At the HISS level, a (001) film of ThN (about 13 Å thick, with Ti for the outermost Th) shows a work function of 3.27 eV.
At the r2SCAN level, ZrLaAs (100) (P4/nmm) (film 10.4 angstroms in thickness) shows a work function of 3.17 eV.
According to r²SCAN+SOC, AlPt5 (110) (P4/mmm) (film 3.9 angstroms in thickness) has a work function of 5.39 eV.
According to LDA, a (110) slab of GaIr2W (≈10 Å thick, Ga → Sn substitution at the outermost Ga sites) has a work function of 4.73 eV.
According to LDA, the (100) surface of SrIn8 (I4/mmm) (4.9 Å film) has a work function of 4.14 eV.
According to PBEsol, Al4AgYGe2 (11-20) (R-3m) (film 4.2 angstroms in thickness) has a work function of 4.25 eV.
At the r²SCAN+rVV10 level, Ni3Co4 (100) (Immm) (film 3.6 angstroms in thickness) shows a work function of 4.29 eV.
According to v2-sregTM, a (110) slab of Ga2PdRu (≈9 Å thick, Ga → Sn substitution at the outermost Ga sites) has a work function of 4.32 eV.
According to r2SCAN, the (101) surface of NiAuIn4 (P4/mmm) (14.6 Å film) has a work function of 4.14 eV.
According to r²SCAN-L, the (110) surface of TiVCrMn (F-43m) (8.2 Å film) has a work function of 4.58 eV.
At the r2SCAN level, In4NiPt2 (10-11) (R-3m) (film 10.9 angstroms in thickness) shows a work function of 4.11 eV.
According to TASK, Cu3Sr (11-20) (R-3m) (film 4.2 angstroms in thickness) has a work function of 3.18 eV.